DFT results

r2SCAN meta-GGA predicts that a dilute Mg solute in B19 MoIr (space group Pmma) has a solution energy of Mg on the Mo site of 0.67 eV, an E_sol(Mg_Mo) at the solubility limit of 1.08 eV and a relaxation volume of Mg on the Mo site of 1.2 Å^3.